Simulation summary

Cu on Ru's site in amorphous Ru80P20, mean over sites; DFT-r2SCAN (remark: not checked against measurements; a learned potential made the glass; sites were chosen for an easy hop of the host's atom); binding energy to a neighbouring Ru vacancy (positive if they attract): 0.12 eV; barrier to hop into a neighbouring Ru vacancy: 0.53 eV